Relaxed structures from a DFT study of F on N's site in a stack of amorphous HfO2 and amorphous SiO2 between TiN(001) electrodes with 1.7 more O per nm²

They can include metastable forms and reference structures, such as a clean host or a free molecule. Learned potentials proposed many of the starting structures, and made any amorphous part.

A periodic cell (FHf35N64O122Si24Ti65), relaxed in r2SCAN:
311
Lattice="10.79 0 0 0 10.79 0 -0.2897 2.055 31.5144" pbc="T T T"
N 10.559 1.131 -0.003
N 3.931 1.94 0.05
N 5.532 4.415 0.022
N 0.563 7.719 0.013
N 8.855 9.404 0.044
N 2.239 10.216 0.033
N 6.382 0.286 0.052
N 8.053 2.738 0.107
Ti 3.482 4.01 0.144
N 9.697 5.269 0.08
Ti 1.002 5.688 0.14
Ti 5.112 6.488 0.149
N 7.184 6.877 0.076
Ti 2.638 8.137 0.145
N 4.683 8.545 0.068
Ti 4.31 10.623 0.085
Ti 5.956 2.326 0.167
Ti 6.409 0.258 2.148
N 8.471 0.686 2.102
Ti 10.545 1.088 2.077
N 1.807 1.508 2.078
Ti 3.859 1.9 2.132
N 5.976 2.332 2.129
Ti 8.111 2.736 2.118
N 10.123 3.171 2.089
Ti 1.365 3.533 2.133
N 3.472 3.997 2.116
N 7.627 4.82 2.11
Ti 9.659 5.25 2.124
N 0.972 5.663 2.107
Ti 3.051 6.077 2.127
N 5.14 6.495 2.123
Ti 7.24 6.922 2.124
N 9.279 7.323 2.091
Ti 0.511 7.768 2.142
N 2.631 8.16 2.118
N 6.803 8.983 2.098
Ti 8.87 9.405 2.142
N 0.15 9.82 2.076
Ti 2.2 10.266 2.107
N 4.306 10.641 2.124
Ti 5.595 4.419 2.165
Ti 4.743 8.587 2.159
N 10.534 1.102 4.239
Ti 5.968 2.326 4.224
N 8.042 2.755 4.249
N 1.395 3.582 4.226
Ti 3.46 3.998 4.215
N 5.55 4.412 4.238
N 9.698 5.24 4.226
Ti 0.992 5.672 4.212
Ti 5.133 6.487 4.216
N 0.569 7.743 4.232
Ti 2.645 8.156 4.238
N 4.723 8.566 4.243
N 8.875 9.397 4.228
Ti 4.293 10.65 4.238
Ti 8.464 0.698 4.29
Ti 1.808 1.509 4.285
N 3.879 1.929 4.255
Ti 10.11 3.171 4.29
Ti 7.635 4.818 4.277
N 3.059 6.074 4.251
N 7.213 6.898 4.253
Ti 9.281 7.303 4.271
Ti 6.788 8.986 4.254
Ti 0.174 9.82 4.257
N 2.227 10.237 4.256
N 6.384 11.051 4.253
Ti 8.877 9.381 6.211
N 5.959 2.334 6.338
Ti 1.389 3.594 6.325
N 3.462 4.007 6.318
Ti 5.53 4.42 6.303
Ti 9.706 5.254 6.309
N 0.982 5.671 6.342
N 5.145 6.492 6.327
Ti 0.562 7.75 6.337
N 2.658 8.156 6.34
Ti 4.747 8.555 6.313
N 8.459 0.666 6.397
Ti 10.525 1.072 6.386
N 1.802 1.515 6.371
Ti 3.885 1.952 6.405
Ti 8.008 2.75 6.382
N 10.1 3.166 6.385
N 7.622 4.828 6.366
Ti 3.074 6.068 6.387
Ti 7.209 6.911 6.41
N 9.29 7.324 6.408
N 6.82 8.983 6.434
N 0.142 9.807 6.39
Ti 2.217 10.23 6.409
N 4.308 10.642 6.365
Ti 6.405 11.034 6.358
Ti 1.755 1.585 8.427
Ti 5.913 2.344 8.421
Ti 10.13 3.236 8.425
Ti 3.442 4.013 8.374
N 5.518 4.417 8.371
Ti 7.583 4.75 8.449
N 9.714 5.217 8.439
Ti 0.981 5.682 8.428
Ti 5.162 6.46 8.402
N 0.564 7.746 8.446
Ti 2.707 8.151 8.415
N 4.754 8.577 8.437
Ti 4.312 10.618 8.377
Ti 8.391 0.831 8.453
N 3.849 1.929 8.534
N 1.366 3.62 8.451
N 3.078 6.072 8.531
N 7.248 6.911 8.55
Ti 9.382 7.097 8.494
F 8.918 9.4 8.452
Ti 0.362 9.788 8.469
N 6.37 11.042 8.479
N 10.513 1.073 8.571
N 8.014 2.748 8.612
Ti 6.613 9.018 8.559
N 2.277 10.237 8.705
O 5.831 2.478 10.479
O 7.576 4.762 10.51
O 5.197 6.447 10.543
O 9.247 7.103 10.539
O 2.902 8.064 10.458
O 0.214 9.872 10.477
O 8.508 11.46 10.468
O 1.665 1.905 10.599
O 3.126 4.014 10.579
O 1.023 5.801 10.58
O 7.174 8.916 10.557
Hf 3.853 2.092 10.687
O 10.085 3.038 10.691
Hf 3.265 6.103 10.69
Hf 7.183 6.785 10.717
Hf 7.766 2.768 10.943
Hf 10.591 0.993 11.067
Hf 2.159 9.774 11.094
O 3.956 10.833 11.236
Hf 1.026 3.928 11.394
Hf 10.496 7.059 12.039
Hf 7.908 10.143 12.024
O 1.391 8.184 12.422
O 6.817 1.142 12.475
O 1.3 11.096 12.51
O 10.495 5.04 12.632
O 2.648 5.513 12.641
O 9.418 1.082 12.7
O 3.883 2.152 12.744
O 9.374 8.811 12.733
O 7.163 6.671 12.839
O 7.983 3.476 12.853
O 6.114 9.508 12.917
O 5.107 4.474 13.145
Hf 4.926 11.19 13.198
O 1.409 3.142 13.439
Hf 6.854 4.848 13.811
O 4.178 7.724 13.849
Hf 2.334 7.164 13.864
Hf 3.401 3.907 13.956
Hf 8.054 1.753 14.095
O 10.482 6.98 14.187
Hf 6.143 7.923 14.179
Hf 1.827 1.065 14.309
O 3.345 10.383 14.271
O 8.218 10.405 14.405
Hf 10.639 4.747 14.623
Hf 9.816 8.988 14.749
O 5.955 11.641 14.941
O 9.677 2.946 15.048
O 0.197 10.734 15.007
O 3.514 2.096 15.094
O 1.786 5.491 15.05
O 6.773 3.244 15.173
O 6.065 6.172 15.219
O 1.735 8.391 15.395
O 8.553 5.203 15.479
O 8.006 8.126 15.474
O 4.214 4.266 15.81
O 5.528 9.101 15.78
Hf 3.538 9.223 16.099
O 8.192 1.467 16.233
O 1.266 2.028 16.224
Hf 5.112 2.301 16.266
Hf 7.133 10.332 16.272
O 3.482 7.051 16.508
Hf 10.248 1.128 16.565
O 10.32 7.922 16.696
Hf 8.213 3.52 16.761
O -0.065 5.346 16.755
Hf 1.4 6.828 16.821
Hf 5.008 5.741 16.862
Hf 8.635 6.729 16.908
O 9.173 10.122 16.959
O 3.13 10.887 16.96
O 6.228 3.913 17.518
O 6.089 11.614 17.536
O 9.87 2.794 17.73
O 6.725 6.788 17.698
Hf 2.24 1.594 17.985
O 4.095 2.565 18.109
O 0.505 11.079 18.124
O 1.474 8.47 18.197
O 6.981 9.36 18.163
O 8.662 4.981 18.265
Hf 10.308 9.233 18.409
O 4.135 8.999 18.525
Hf 0.06 4.314 18.599
O 1.605 5.796 18.626
O 4.468 6.234 18.758
O 9.138 7.472 18.984
O 1.487 3.124 19.071
Hf 5.738 7.952 19.065
O 7.533 2.133 19.21
Hf 5.816 3.087 19.318
Hf 7.029 11.004 19.349
Hf 2.527 9.189 19.725
O 9.001 10.339 19.93
O 2.722 11.335 19.874
Hf 2.945 5.741 20.109
Hf 8.407 5.942 20.126
O 5.319 12.022 20.149
O 0.454 9.315 20.391
O 10.15 4.793 20.549
O 7.034 4.333 20.562
O 4.575 4.494 20.625
O 6.303 6.687 20.628
O 6.292 9.394 20.62
O 3.073 7.593 20.702
Si 3.912 11.715 20.903
Si 10.012 10.042 21.192
Si 5.877 5.245 21.285
O 1.718 5.136 21.566
O 4.123 10.264 21.638
O 3.731 2.151 21.937
O 10.563 11.338 21.946
Si 0.289 4.545 21.956
O 8.408 6.245 22.046
Si 5.671 9.824 22.047
O 0.379 2.976 22.3
O 9.296 9.074 22.279
O 6.514 11.135 22.519
O 5.744 5.201 22.875
Si 0.436 1.55 23.017
O 5.631 8.74 23.229
O 10.364 5.193 23.256
O 1.968 11.897 23.346
Si 3.357 1.899 23.526
O 6.559 2.8 23.507
Si 8.922 5.896 23.524
O 0.645 8.474 23.62
Si 9.818 8.655 23.772
Si 6.219 12.047 23.852
O 3.188 9.208 24.04
Si 6.404 4.317 24.084
O 4.616 11.862 24.138
O 7.87 4.957 24.34
O 9.123 7.301 24.292
O 10.487 12.216 24.445
O 3.184 3.201 24.459
Si 4.614 8.569 24.478
Si 1.758 8.894 24.727
O 4.332 7.01 24.798
O 9.539 9.819 24.849
O 7.09 11.486 25.049
O 5.404 4.27 25.36
O 1.239 10.222 25.467
Si -0.225 10.927 25.454
Si 3.855 3.925 25.77
O 1.962 7.67 25.773
O 5.144 9.199 25.872
O 2.972 5.241 26.075
Si 3.296 6.795 26.054
Si 7.163 11.586 26.675
O 10.249 11.362 26.941
O 7.873 2.214 26.966
O 3.765 3.126 27.156
O 7.872 10.212 27.153
O 5.629 11.732 27.19
O 4.012 7.376 27.396
Si 4.924 8.73 27.439
O 8.209 4.814 27.593
O 8.673 7.503 27.613
O 1.701 12.448 27.637
O 10.183 3.021 27.828
Si 8.582 3.272 27.983
Si 0.121 12.375 28.028
Si 7.913 8.887 28.117
O 6.323 8.477 28.161
O 4.165 9.898 28.29
Si 2.831 2.557 28.371
Si 8.535 6.127 28.529
Si 4.999 11.282 28.613
O 3.929 12.397 29.209
O 2.092 3.526 29.403
O 9.799 5.645 29.442
O 8.092 2.914 29.476
O 8.673 9.293 29.477
O -0.091 11.807 29.499
O 7.339 6.504 29.56
O 6.237 11.062 29.585
Ti 8.146 2.765 31.297
Ti 1.61 3.577 31.278
Ti 9.889 5.268 31.266
Ti 8.953 9.355 31.292
Ti -0.137 11.845 31.343
Ti 7.288 6.844 31.37
Ti 6.51 11.063 31.438
N 1.131 5.641 31.502
N 2.765 8.13 31.49
